| Crystal | Symmetry | Case | Method | Remark | Result |
|---|---|---|---|---|---|
| Ir(111) with a quarter monolayer of O adsorbed at fcc hollows in a (2×2) pattern | - | C atom (bonded to 2 H and 2 C; one of 2 alike) of intact adsorbed BuSH, at a coverage of 0.98/nm² | r2SCAN on r2SCAN+rVV10 geometries | - | ground-state QTAIM charge of C 0.03 e; range of initial-state C 1s core-level shifts among like atoms (max − min) 0.26 eV |
| second intermediate in the aqueous cleavage of the Sn-O bond of Sn(CH3)(OH)2-OSn(OH)2CH3 (a cluster model of a tin-oxo resist) by NH3 | - | 3 further explicit waters, etchant at 1 mol/L, a path on which the metal first binds the new group; at this point: with the bond whole and a new group other than water on the metal | B3LYP-D4/C-PCM | - | d(Sn–O) for the bond to the leaving group 2.143 Å; length of the new Sn-N bond 2.297 Å; entering group–reaction centre–leaving group bond angle 166 degrees |
| cubic purple plague | #225 | oxygen interstitial migration, H2O and H2 partial pressures of 1 bar each, dilute-solution approximation, compound formation neglected | r2SCAN + harmonic transition-state theory | not checked against measurements | log10 permeability in atoms/(m·s) at 100 °C 10.7; log10 permeability in atoms/(m·s) at 400 °C 15.1; log10 permeability in atoms/(m·s) at 800 °C 17.3 |
| Co-site Mo at the Σ11 symmetric tilt grain boundary with (113) boundary plane and [1-10] tilt axis in fluorite CoSi2 | - | one impurity atom per 0.94 nm² | DFT (r2SCAN) | not checked against measurements | energy change on moving the solute from a substitutional site in bulk CoSi2 to the most stable segregation site -1.75 eV |
| the aqueous oxidation of the Ge-Si bond of GeH2(SiH3)-SiH3 (a cluster model of SiGe) by H2O2 with F⁻ | - | 3 further explicit waters, etchant at 1 mol/L, its parts already together, multistep oxidation | ωB97M-V/SMD//B3LYP-D4 | this method missed its lab check | Gibbs energy of the fourth transition state relative to the separated reactants (Ge-O forms, O-O breaks and H transfer, 25 °C) 95.2 kJ/mol; G(product complex) − G(separated reactants) at 25 °C -391.6 kJ/mol |
| splitting of chemisorbed AlCl2I into adsorbed AlCl2 and an iodine adatom on Al-terminated Al3Ti(110) | - | - | harmonic transition-state theory on r2SCAN+rVV10//rev-vdW-DF2 | the same calculation in rev-vdW-DF2 missed its lab check on barriers | 200 °C forward rate constant, log10(k/s⁻¹) 11.7; 300 °C forward rate constant, log10(k/s⁻¹) 11.9; 400 °C forward rate constant, log10(k/s⁻¹) 12.0; 300 °C reverse rate constant per site at unit coverages, log10(k/s⁻¹) 11.7; log10 of the reactive sticking coefficient at 300 °C 0.0 |
| short-circuited Mo(110)/Hf0.5Zr0.5O2(001)/Mo(110) capacitor with a polar Pca2_1 film | - | 8 cation planes thick, ordered alloy, bcc Mo strained to fit the film, abrupt single-domain model, polarization counted from cubic fluorite, with 1/2 N added for each outermost cation at its top interface, at the bottom electrode | LDA on r2SCAN+rVV10 geometries | the same calculation in r2SCAN+rVV10 missed its lab check; includes any change in the interface's bonding | switching-induced shift of the electron injection barrier (P away from minus toward the electrode) 0.13 eV |
| amorphous In-Ga-Zn-O (In:Ga:Zn = 1:2:1) | - | O atom (bonded to 3 In and 1 Ga; 3.02 Å from the defect) at interstitial H (charge +1; as a hydroxyl; nearest metals Ga at 2.4 Å, Zn at 2.7 Å, In at 2.7 Å, Ga at 2.8 Å and In at 3.0 Å) | DFT (r2SCAN) | not checked against measurements; a learned potential made the glass; without the cell's charged background, about 0.2 eV higher per unit of positive charge; with the core hole its sign may differ | initial-state O 1s binding energy relative to the average for oxygen in the defect-free film -0.05 eV; ΔEB(O 1s, initial state) with respect to the same site in the defect-free cell 0.10 eV |
| Si(111) with every top Si atom bearing a single F | - | etch step (*Si)3SiF + CF3(g) → (*Si)2SiF(CF3) + *Si• (CF3• breaking the Si-Si back bond), periodic surface cell, 1.15 nm² in area | HSE06-D3(BJ)//r2SCAN+rVV10 with a ωB97M-V cluster correction | not checked against measurements; its electronic state is in doubt | reaction energy from the separated reactants to the product -0.07 eV |
| SiF2I2* -> SiF2I* + I* on δ-Ni2Si(100) with Ni termination, in the b < a < c setting | - | - | harmonic transition-state theory on optB88-vdW//rev-vdW-DF2 | the same calculation in rev-vdW-DF2 missed its lab check on barriers; a bond is so stretched that an adsorbate may be little more than its pieces | 300 °C reverse rate constant per site at unit coverages, log10(k/s⁻¹) -6.4 |
| gaseous InBr3(CO) | - | name: tribromo(carbonyl)indium | ωB97X-D3(BJ) | - | E_ZPE 0.246 eV; lowest harmonic vibrational wavenumber 34 cm⁻¹; maximum harmonic vibrational wavenumber 2303 cm⁻¹ |
| 4H-silicon carbide | - | antimony atom occupying a carbon lattice site, polytype 4H, hexagonal C lattice position, uncharged, 1 unpaired e⁻, defects at 1E20/cm³, mean over directions | r2SCAN + T-matrix and Boltzmann transport | this method missed its lab check; leaves out scattering by the defect's spin or reorientation | lattice thermal conductivity κL at 200 K 213 W/m·K; lattice thermal conductivity κL at 400 K 113 W/m·K; lattice thermal conductivity κL at 600 K 81.2 W/m·K |
| gas-phase dissociative ionization e⁻ + In(EtCp)Me → InMe⁺ + EtCp + 2 e⁻ | - | - | r2SCAN-D4//ωB97X-D3(BJ) | not checked against measurements | thermodynamic threshold (T = 0 K) 8.45 eV |
| CH3CC surface species on ScSi(010) with Sc and Si in the topmost layer (axis lengths c < a < b) | - | - | rev-vdW-DF2 | this method missed its lab check | formation energy relative to CH4(g) and H2(g) 3.46 eV |
| initially unpassivated NiAl(110) with fluorine adsorbed to an areal density of 26.0 atoms/nm² | - | reaction F(g) → F(surface), periodic surface cell, 0.92 nm² in area | RPBE//r2SCAN+rVV10 | r2SCAN+rVV10 missed its lab check; a rebuilt layer, which a real surface needn't reach | average reaction energy from zero to this coverage -4.84 eV |
| the reaction CNH* → CN* + H* on Mo(321) | - | - | RPBE//rev-vdW-DF2 | not checked against measurements | ΔrE for separately adsorbed species -0.77 eV |
| HfCl4/β-Si3N4(10-10) (clean surface) | - | not dissociated, surface concentration 0.76E14 cm-2 | ωB97M-V//r2SCAN+rVV10 | not checked against measurements; partly dissociated, with a bond stretched by over 18%; at best metastable, as a reacted form is lower in r2SCAN+rVV10 | Ead (negative values indicate attraction to the surface) -2.08 eV |
| dissociative electron attachment to gas-phase Ru(CO)4(PF3) forming PF3⁻ and Ru(CO)4 | - | - | PBE0-D3(BJ)//ωB97X-D3(BJ) | not checked against measurements | thermodynamic threshold (T = 0 K) 1.71 eV |
| gas-phase ion-pair formation e⁻ + TeMe(NCO) → TeMe⁺ + NCO⁻ + e⁻ | - | - | PBE0-D3(BJ)//ωB97X-D3(BJ) | not checked against measurements | thermodynamic threshold (T = 0 K) 7.48 eV |
| Co | P63/mmc | free-standing 1.27 nm diameter [2-1-10] nanowire, 30 atoms per repeat | DFT (PBEsol) | a lower magnetic state may have been missed | max. site magnetic moment 1.79 μ_B; algebraically smallest magnetic moment on any atom (largest moment defined as positive) 1.54 μ_B; sum of local magnetic moments per 30-atom cell 49.92 μ_B |
| amorphous In-Ga-Zn-O (In:Ga:Zn = 2:1:1) | - | In atom (bonded to 6 O at 2.10 to 2.55 Å), pristine, quenched model 5 | LAK on r2SCAN geometries | such values missed their lab check, which had only other elements; a learned potential made the glass | ¹¹⁵In quadrupole coupling C_Q (eQV_zz/h) -99 MHz |
| amorphous MoO3 slab with a surface OH density of 4.1 per nm², modeling the native oxide on molybdenum | - | reaction O-H* + MoCl5 → O-MoCl4* + HCl at a full inhibitor layer of aniline (bound by aniline + OH* → C6H6N* + H2O; 2.7 per nm²), 1.46 nm² of surface per supercell | HSE06-D3(BJ)//r2SCAN+rVV10 | not checked against measurements; a structure isn't fully relaxed; one patch of a glass that a learned potential made | energy of the adsorbed products relative to the separated reactants -0.95 eV |
| cubic ruthenium aluminide | #221 | Ga substituting for Al at the unstable stacking fault for [001] slip on the (110) plane | DFT (r2SCAN) | not checked against measurements; this method probably overstates the magnetism; the straight path's top, though a path that relaxes sideways is lower | E_seg at the site nearest the fault plane, negative for binding -0.134 eV |
| the reaction Rh(acac)(cod)* + O* → Rh(cod)* + CH3C(O)2CHC(CH3)O* on Rh(211) | - | acac: acetylacetonate, cod: 1,5-cyclooctadiene | r2SCAN+rVV10//rev-vdW-DF2 | this method puts whole depositions too far uphill; the slab's lower magnetic state isn't used | ΔrE for separately adsorbed species -0.70 eV |
| dissociative electron attachment to gas-phase In(NCO)3 producing In(NCO)2⁻ and NCO | - | - | ωB97M-V//ωB97X-D3(BJ) | not checked against measurements | thermodynamic threshold (T = 0 K) -0.02 eV |
| Ta | Im-3m | under a constant hydrostatic pressure of 8 GPa, in tension along [111], other stresses relaxed, stress and strain counted from the hydrostatic state | DFT (r2SCAN) | past the first instability in r2SCAN | ΔH at tensile strain ε = 22.5% 345.2 meV atom⁻¹; ΔH at tensile strain ε = 25% 413.0 meV atom⁻¹; ΔH at tensile strain ε = 27.5% 485.1 meV atom⁻¹; ΔH at tensile strain ε = 30% 560.6 meV atom⁻¹; ΔH at tensile strain ε = 32.5% 637.9 meV atom⁻¹; ΔH at tensile strain ε = 35% 716.5 meV atom⁻¹ |
| monoclinic ZrO2 | P21/c | Sn migration by the interstitial mechanism, path: the lowest for long-range travel along one line, charge 0 | hybrid DFT (HSE06) | a rival form or path lies close; not checked against measurements | lowest principal value of the elastic dipole difference, saddle point minus orientation-averaged ground state (positive = expansive) 4.1 eV; second-largest eigenvalue of the migration dipole tensor P_sad − ⟨Pgs⟩, ground state averaged over its orientations, positive sign for dilation 11.8 eV; largest eigenvalue of ΔPij = Pij(saddle) − ⟨Pij(ground state)⟩ averaged over orientations (positive for lattice expansion) 21.4 eV |
| CHNH2(ads) → CNH2(ads) + H(ads) on ε-TaN(10-11) (N termination) | - | - | harmonic transition-state theory on r2SCAN+rVV10//rev-vdW-DF2 | the same calculation in rev-vdW-DF2 missed its lab check on barriers | 200 °C forward rate constant, log10(k/s⁻¹) 3.6; 300 °C forward rate constant, log10(k/s⁻¹) 5.3; 400 °C forward rate constant, log10(k/s⁻¹) 6.4; 300 °C reverse rate constant per site at unit coverages, log10(k/s⁻¹) 1.6 |
| SiF2I2(a) → SiFI2(a) + F(a) on NiSi(111)-Ni/Si | - | - | optB88-vdW//rev-vdW-DF2 | not checked against measurements | ΔrE for separately adsorbed species -1.38 eV |
| [Cu(C2H3N3)2(H2O)3]²⁺(aq) | - | square pyramidal, doublet, ligand bound by 2 ring N, protonated at ring N ×2; ligand, in any protonation state: 1,2,4-triazole | B3LYP-D4/C-PCM with no outer waters | - | maximum harmonic vibrational wavenumber 3836 cm⁻¹ |
| 2H-tungsten disulfide | #194 | erbium atom occupying a tungsten lattice site | G0W0 from r2SCAN + r2SCAN+rVV10 relaxation energies | a charge may not be stable; an unsure finite-size correction; a doubtful quasiparticle; not converged with the cell's size; not checked against measurements; 4f levels left out | (2-/3-) CTL above the VBM 1.63 eV |
| reactant complex (RC) of the protolysis GaF3(g) + CH3OH(g) → Ga(CH3O)F2(g) + HF(g) | - | calculated as a singlet | ωB97X-D3(BJ) | - | molar entropy at 298 K and 1 bar referenced to the isolated reactants -134.7 J/(mol K); Hirshfeld charge of the first reactant fragment -0.32 e |